DFT results

Q: What does r2SCAN give for ZrPd2Zn [I4/mmm]?
A: The density of states within about 0.2 eV of the Fermi energy is 0.664 states/eV per atom, the mean Fermi velocity ⟨vF⟩ is 1.813 10⁵ m/s, the directionally averaged bare plasma frequency is 2.316 eV, the in-plane Drude plasma frequency is 2.307 eV, the free-carrier plasma energy in the c direction is 2.334 eV and the direction-averaged ρλ is 36.76 10⁻¹⁶ Ω m².

Task: estimate the PBEsol result for NbTiMo4 [P3m1].
Answer: elastic stiffness coefficient c44 105.5 GPa, directionally averaged bare plasma frequency 6.364 eV, in-plane Drude plasma frequency 6.531 eV, free-carrier plasma energy in the c direction 6.015 eV, direction-averaged ρλ 8.348 10⁻¹⁶ Ω m² and in-plane ρ0 × λ (⊥ c) 7.890 10⁻¹⁶ Ω m²

Q: What does PET-OMat-S (machine-learned potential) give for TaRuAs [F-43m] (+3% biaxial strain in the (111) plane)?
A: The energy relative to the unstrained structure is 23.97 meV per atom and the mean in-plane stress σ∥ (positive = tensile) is 7.077 GPa.

Q: What does HISS+SOC give for D022 tantalum trialuminide (+2% biaxial strain in the (001) plane)?
A: The density of states within about 0.2 eV of the Fermi energy is 0.102 states/eV per atom, the energy relative to the unstrained structure is 13.40 meV per atom and the mean in-plane stress σ∥ (positive = tensile) is 6.617 GPa.